DFT results

[r2SCAN] O segregant at the N-terminated Rh(111)/WC-type TaN(0001) coincidence interface, solute replacing the most compressed Rh atom, one per 1.00 nm², 16:13 surface-cell coincidence, 13.9° rotation, strain on TaN 1.5% and 1.5% (remark: not checked against measurements; an idealized interface, with no sites tried inside the TaN; the solute relaxes over 1 Å off that site): E_seg vs. interstitial solute in bulk Rh (E_seg < 0: segregation favored) = 0.12 eV